DFT results

Task: estimate the HSE06 on r2SCAN geometries result for an O atom (bonded to 1 In, 1 Ga and 2 Zn; 3.40 Å from the defect) at interstitial H (charge +1; as a hydroxyl; nearest metals Zn at 2.3 Å, Zn at 2.3 Å, Zn at 2.6 Å, Zn at 2.6 Å and In at 2.8 Å) in amorphous InGaZnO$_4$ (remark: such values missed their lab check; a learned potential made the glass).
Answer: oxygen-17 quadrupolar coupling C_Q 2.00 MHz